{"compound": "Sr₃HfSnO₇", "space_group": "I4mm, No. 107", "method": "GGA-PBE", "hole mass (harmonic mean over directions) [m_e]": 1.353}
{"compound": "GaAl₂PAs₂", "space_group": "Cm, No. 8", "method": "GGA-PBEsol", "hole mass (harmonic mean over directions) [m_e]": 0.222}
{"compound": "Ca₃SnI₈", "space_group": "P3m1, No. 156", "method": "rev-vdW-DF2", "hole mass (harmonic mean over directions) [m_e]": 2.409}
{"compound": "InAlO₃", "space_group": "R32, No. 155", "system": "+2.25% uniaxial strain along [0001], other dimensions held", "method": "GGA-PBEsol", "remark": "doubtful", "hole mass (harmonic mean over directions) [m_e]": 1.728}
{"compound": "Al3GaAs4", "space_group": "P-43m", "system": "+3% biaxial strain in the (111) plane", "method": "r²SCAN", "hole mass (harmonic mean over directions) [m_e]": 0.200}
{"compound": "GaP", "space_group": "R3̄m, No. 166", "method": "PBE+D3(BJ)", "hole mass (harmonic mean over directions) [m_e]": 0.214, "experiment": "GaP (sphalerite, F-43m): hole mass 0.67 m_e"}
{"compound": "ZrSn₂GeSi₂N₈", "space_group": "Pm, No. 6", "system": "-4.5% uniaxial strain along [001], other dimensions held", "method": "GGA-PBE", "remark": "doubtful", "hole mass (harmonic mean over directions) [m_e]": 1.585}
{"compound": "TiSi₂O₆", "space_group": "C2, No. 5", "system": "on the lattice of Si2GeO6", "method": "GGA-PBE", "hole mass (harmonic mean over directions) [m_e]": 2.041}
{"compound": "Mn₂SSe", "space_group": "C2/m, No. 12", "method": "GGA-PBEsol", "remark": "doubtful: the gap is so narrow that the bands may be inverted", "hole mass (harmonic mean over directions) [m_e]": 0.192}
{"compound": "SnGe₂SiO₈", "space_group": "Imm2, No. 44", "system": "at 4 GPa", "method": "GGA-PBEsol", "hole mass (harmonic mean over directions) [m_e]": 1.280}
{"compound": "K2LiAs", "space_group": "P63/mmc", "method": "GGA-PBEsol", "hole mass (harmonic mean over directions) [m_e]": 0.810}
{"compound": "AlH₃", "space_group": "R3̄c, No. 167", "system": "-2.4% biaxial strain in the (0001) plane, other dimensions held", "method": "PW91", "remark": "doubtful", "hole mass (harmonic mean over directions) [m_e]": 1.529}